Calculated properties

rhombohedral SrPd12P6 (R-3m) by DFT-r2SCAN => CIELAB lightness L* 72, redness (a*) 4, yellowness (b*) 6, CIELAB chroma C* 7
tetragonal ordered Mg0.25Hg0.5Cd0.25Te (I-42m) by r2SCAN+rVV10 => in-plane (ab) electron effective mass 0.077 mₑ, conduction-band effective mass along c 0.088 mₑ